[DFT-HSE06] Rb2LiLaH6 (Fm-3m): E_f = -0.23 eV per atom